Calculated properties

## FeMn2Pt3 [Pmmm], on the lattice of Mn2FeNi3
LAK results
electronic density of states near the Fermi level (within about 0.2 eV): 1.071 states/eV per atom

## C4GeSi3Sn2 [P3m1], -2.25% biaxial strain in the (0001) plane
LDA results
electronic density of states near the Fermi level (within about 0.2 eV): 0.143 states/eV per atom

## KNbO3 [Amm2], +1% biaxial strain in the (100) plane
HSE06@PBE results
computed band gap Eg: 3.94 eV

## diamond-cubic Ge
WC results
computed band gap Eg: 0.00 eV

## As3Cd4Cu [P-6m2]
LDA results
electronic density of states near the Fermi level (within about 0.2 eV): 0.329 states/eV per atom

## LuO4Ta [P21]
PBEsol results
crystallographic density Dx: 10.14 g/cm3
average distance from each atom to its closest neighbor: 2.026 angstrom
a: 5.091 angstrom
lattice constant b: 5.147 angstrom
length of lattice vector c: 5.308 angstrom
conventional-cell β: 98.58 degrees
lab value: LuO4Ta (phase not stated): density 9.75 g/cm³

## Cd6S3Se2Te [P3m1]
SevenNet-l3i5 (machine-learned potential) results
formation energy from the elements: -0.59 eV/atom

## Ag2GeZn [Fm-3m]
SCAN results
formation energy from the elements: 0.19 eV/atom